First-principles data

## gas-phase addition of HI to Nb((CH3)3CN)(N(CH3)2)3 giving Nb((CH3)3CNH)(N(CH3)2)3I
ωB97X-D3(BJ) results
reaction entropy at 298 K and 1 bar: -150.3 J/(mol K)
zero-point contribution to the reaction enthalpy: 21.5 kJ/mol